First-principles data

At the HSE12s level, a neutral vacancy on the Zr sublattice (site 2 of 2) in ordered Zr1.5Ti1.5Au [#25] (periodic cell with 32 atoms) shows a DOS within ~0.4 eV of EF of 0.725 states/eV per atom.
According to HISS, a sheet of Sn2GeS2Se4 [C2/m] (2 layers) has a calculated Eg^dir of 1.377 eV.
At the DFT (r2SCAN) level, a (0 1 0) slab of CsRbO2Cl [#8] (t_film = 4.9 Å) (remark: doubtful: the reference from which the result counts may be unsound) shows a surface energy of 0.19 J/m2.
At the optB88-vdW level, a neutral Br vacancy in Li2HgBr4 [P-42m] (28-atom cell) shows a M_tot per cell of 0.982 μ_B and a largest atomic spin magnetic moment of 0.281 μ_B.